Computed values

We ran r2SCAN+rVV10 on K<sub>4</sub>ZnAs<sub>2</sub> (R-3m) and found that its ΔE<sub>f</sub> is -0.57 eV atom⁻¹.
We ran DFT-r2SCAN on BaFeSb<sub>2</sub> (I4/mmm) and found that its net magnetization is 0.00 Bohr magnetons per atom.
We ran r2SCAN+rVV10 on Cd2Pd(BF4)2F6 (P-3) and found that its ΔE<sub>f</sub> is -2.50 eV atom⁻¹.
When Ga<sub>2</sub>Mo<sub>3</sub>O<sub>12</sub> (Ia-3d) is calculated with r2SCAN+U, the K<sub>0</sub> is 61 GPa.